Simulation summary

formula	method	work of separation [J/m²]	shortest distance across [Å]	contact potential [eV]
Zr(0001)/Ru(0001)	r²SCAN+rVV10	5.21	2.56	-0.796